DFT results

| Formula | System | Functional | Remark | Result |
|---|---|---|---|---|
| one hydrogen atom introduced into the amorphous Ta<sub>4</sub>N structure | averaged over cells, 50% occupancy of the most stable site in equilibrium with ideal H<sub>2</sub> gas | r2SCAN | not checked against measurements; a learned potential made the glass | log₁₀(P<sub>gas</sub>/1 bar) at T = 25 °C -11.5; log₁₀(P<sub>gas</sub>/1 bar) at T = 100 °C -7.8; log₁₀(P<sub>gas</sub>/1 bar) at T = 400 °C -1.2 |
| BOC(CH<sub>3</sub>)(CHC(CH<sub>3</sub>)(O)) on the (111) surface of molybdenum | - | RPBE//rev-vdW-DF2 | the same calculation in rev-vdW-DF2 missed its lab check | E<sub>f</sub> (vs. BH<sub>3</sub>(g), H<sub>2</sub>O(g), CH<sub>4</sub>(g), H<sub>2</sub>(g)) 3.84 eV |
| O on C's site with added H near the interface of SiO2 on 4H-SiC(11-20) | 2.5 Å into the 4H-SiC from interface 1 | HISS | one site in one model; not checked against measurements | binding energy of H relative to a free H atom (positive if bound), charge state +1 before and after binding 3.15 eV; binding energy of H relative to a free H atom (positive if bound), charge state 0 before and after binding 1.56 eV; E<sub>bind</sub>(H) (isolated-atom reference, exothermic positive, E<sub>F</sub> at midgap of 4H-SiC) 3.05 eV; BE w.r.t. free H atom (positive = bound, E<sub>F</sub> at 4H-SiC CB edge) 2.46 eV |
| solid C4H14B2Cl6N2Si2 (SMILES C[Si](C)(Cl)[NH+]1[B-](Cl)(Cl)[NH+]([Si](C)(C)Cl)[B-]1(Cl)Cl) | molecular crystal, space group Pbca, 4 formula units per primitive cell | PBE0-D4//rev-vdW-DF2 | the same calculation in rev-vdW-DF2 missed its lab check on differences between like compounds; melting and decomposition are ignored | common logarithm of the equilibrium vapor pressure in Pa at 25 °C -1.8; common logarithm of the equilibrium vapor pressure in Pa at 100 °C 1.9; common logarithm of the equilibrium vapor pressure in Pa at 150 °C 3.7; common logarithm of the equilibrium vapor pressure in Pa at 200 °C 5.0; T<sub>sub</sub> at a vapor pressure of 1 Torr 379 K |